DFT results

Formula, Theory, Remark, Dissociation energy at 0 K [eV]
the gas-phase dissociation Mo(O)HCl⁺ (rearranged) → Mo(O)H⁺ + Cl, ωB97M-V//ωB97X-D3(BJ), not checked against measurements, 4.06